Computed values

crystal	case	method	remark	substitution energy [eV]
cubic MgO2	calcium dopant on a magnesium site (CaMg), 1 out of 16	r²SCAN	doubtful	-0.2